At the HSE06 level, the vacancy–gallium complex (V_Si–Ga_Si) in 4H-SiC [P63mc] (remark: Ga_Si–v_Si(0) can rearrange into a lower defect; Ga_Si–v_Si(-1) can rearrange into a lower defect; Ga_Si–v_Si can rearrange into a lower defect) shows a (0/1-) thermodynamic transition level above the valence band edge of 0.73 eV and a (0/1-) thermodynamic transition level below the conduction band edge of 2.41 eV.
At the HSE06 level, nitrogen substituting for oxygen (N_O) in trigonal AlYTeO6 [P-31c] shows a (3+/2+) thermodynamic transition level above the valence band edge of 0.84 eV, a (3+/2+) thermodynamic transition level below the conduction band edge of 4.79 eV, a (0/1-) thermodynamic transition level above the valence band edge of 3.00 eV and a (0/1-) thermodynamic transition level below the conduction band edge of 2.64 eV.
According to r2SCAN+rVV10 with HSE06 band edges, interstitial hydrogen (H_i) in β-Tl2TeO3 has a (1+/1-) thermodynamic transition level above the valence band edge of 2.41 eV and a (1+/1-) thermodynamic transition level below the conduction band edge of 0.69 eV.
At the r2SCAN with HSE06 band edges level, arsenic substituting for selenium (As_Se) in tetragonal AgBSe2 [I-42d] shows a (0/1-) thermodynamic transition level above the valence band edge of 0.95 eV and a (0/1-) thermodynamic transition level below the conduction band edge of 1.67 eV.
At the r2SCAN with HSE06 band edges level, potassium substituting for barium (K_Ba) in monoclinic BaZn2As2O8 [P21/c] shows a (0/1-) thermodynamic transition level above the valence band edge of 1.49 eV and a (0/1-) thermodynamic transition level below the conduction band edge of 3.71 eV.
At the r2SCAN with HSE06 band edges level, lanthanum on the zirconium site (La_Zr) in monoclinic Zr2La2O7 [C2/m] shows a (2+/1+) thermodynamic transition level above the valence band edge of 0.78 eV, a (2+/1+) thermodynamic transition level below the conduction band edge of 4.86 eV, a (0/1-) thermodynamic transition level above the valence band edge of 1.47 eV and a (0/1-) thermodynamic transition level below the conduction band edge of 4.17 eV.
According to HSE06, manganese substituting for calcium (Mn_Ca) in hexagonal CaOHCl [P63mc] has a (2+/1+) thermodynamic transition level above the valence band edge of 0.66 eV, a (2+/1+) thermodynamic transition level below the conduction band edge of 6.23 eV, a (1+/0) thermodynamic transition level above the valence band edge of 1.80 eV, a (1+/0) thermodynamic transition level below the conduction band edge of 5.10 eV, a (0/3-) thermodynamic transition level above the valence band edge of 6.62 eV and a (0/3-) thermodynamic transition level below the conduction band edge of 0.28 eV.
At the r2SCAN with HSE06 band edges level, C on As's site in ZnGa4As4S [R3m] (site 3a at 0 0 0.75) shows a (0/1-) thermodynamic transition level above the valence band edge of 0.04 eV and a (0/1-) thermodynamic transition level below the conduction band edge of 1.39 eV.
According to HSE06, Te vacancy in Bi3AsTe6 [R3m] (site 3a at 0 0 0.7) (remark: further charges may be stable) has a (2+/0) thermodynamic transition level above the valence band edge of 0.55 eV and a (2+/0) thermodynamic transition level below the conduction band edge of 0.09 eV.
According to HSE06, nitrogen substituting for oxygen (N_O) in fergusonite NbYO4 [C2/c] (site 8f at 0.25 0.47 0.2) has a (3+/2+) thermodynamic transition level above the valence band edge of 1.08 eV and a (3+/2+) thermodynamic transition level below the conduction band edge of 4.16 eV.
At the HSE06 level, selenium substituting for phosphorus (Se_P) in orthorhombic Zn7P10 [Fdd2] (site 16b at 0.08 0.25 0.21) (remark: further charges may be stable) shows a (1+/0) thermodynamic transition level above the valence band edge of 2.10 eV and a (1+/0) thermodynamic transition level below the conduction band edge of 0.02 eV.
At the HSE06 level, antimony on the lanthanum site (Sb_La) in orthorhombic La3SbS6 [Cmc21] (site 8b at 0.19 0.4 0.08) (remark: further charges may be stable) shows a (2+/1+) thermodynamic transition level above the valence band edge of 0.33 eV, a (2+/1+) thermodynamic transition level below the conduction band edge of 1.65 eV, a (1+/0) thermodynamic transition level above the valence band edge of 0.40 eV and a (1+/0) thermodynamic transition level below the conduction band edge of 1.59 eV.
According to DD-RSH-CAM, indium substituting for cadmium (In_Cd) in monoclinic CdCu2SiSe2S2 [C2] has a (1+/0) thermodynamic transition level above the valence band edge of 2.09 eV, a (1+/0) thermodynamic transition level below the conduction band edge of 0.32 eV, a (0/1-) thermodynamic transition level above the valence band edge of 2.16 eV and a (0/1-) thermodynamic transition level below the conduction band edge of 0.25 eV.
At the DD-RSH-CAM level, a phosphorus-site vacancy (V_P) in tetragonal ordered ZnSn0.5Si0.5P2 [I-4] shows a (1+/0) thermodynamic transition level above the valence band edge of 0.87 eV, a (1+/0) thermodynamic transition level below the conduction band edge of 1.16 eV, a (0/1-) thermodynamic transition level above the valence band edge of 1.31 eV and a (0/1-) thermodynamic transition level below the conduction band edge of 0.72 eV.
At the HSE06 level, aluminum substituting for germanium (Al_Ge) in monoclinic ZrK2Ge2O7 [C2/c] (remark: further charges may be stable) shows a (0/1-) thermodynamic transition level above the valence band edge of 1.31 eV and a (0/1-) thermodynamic transition level below the conduction band edge of 4.63 eV.
According to HSE06, silicon substituting for aluminum (Si_Al) in triclinic AlYBa2Se5 [P-1] has a (1+/0) thermodynamic transition level above the valence band edge of 2.48 eV and a (1+/0) thermodynamic transition level below the conduction band edge of 0.05 eV.